First-principles data

ordered Hf0.5Zr0.5Se3 [#6] by DFT (PBE) => density of states N(E) averaged over approximately E_F ± 0.2 eV 0.134 states/eV per atom